Computed values

## DyMg2In3(131) slab (Cmmm, No. 65)
RPBE results
OH adsorption energy (RPBE): -1.49 eV
E_ads(Cl) from RPBE: -1.96 eV
difference in adsorption energy (Cl minus OH) calculated with the RPBE functional: -0.474 eV

## Ag4In3(110) slab (I4/mmm, No. 139)
RPBE results
remark: relaxed again to a volume 9% larger than its try's
OH adsorption energy (RPBE): 0.36 eV